Computed values

Task: estimate the r2SCAN result for F on O's site next to P on Si's site in α-quartz SiO2 in P3221 (charge -2, atom: Si with 3 O at 1.67 to 1.72 Å, 1 F at 1.71 Å and 1 P at 2.44 Å, 1.2 Å from the defect).
Answer: net Bader charge on Si in the ground state 2.90 e and defect-induced change in the Bader charge on silicon -0.33 e

Q: What does r2SCAN on r2SCAN+rVV10 geometries give for a surface Si atom (bonded to 3 Si, and to O of the adsorbate; 0.3 Å below the adsorbate-free surface's top heavy atom; one of 2 alike) beside reacted acetylacetone (enol) (split into C5H7O (on Si) and OH (on Si)) on bare Si(100), with buckled dimers (p(2×2)) (coverage 0.85 per nm²) (remark: other products may be lower)?
A: The Si Bader charge (ground state) is 0.82 e, the final-state Bader charge of Si, including the core-hole charge is -0.20 e and the initial-state ΔBE(Si 2p3/2) range across like atoms (max − min) is 0.29 eV.